* (001)-oriented Au1 Cd1 Rb1 S2 surface (Pcca), 3.5 Å film: r2SCAN mean distance to the nearest neighbour 2.552 Å, distance between the film's outermost nuclei 2.685 Å, shortest distance between two atoms 2.326 Å
* Cu4 Mn1 Pd4, film, in (110) orientation,, about 11 Å thick (on the ordered crystal's own axes), with Ag for the outermost Cu: PBEsol mean distance to the nearest neighbour 2.572 Å, height between the outermost atoms 9.692 Å, distance from a replaced site to the nearest atom of the rest of the film 2.679 Å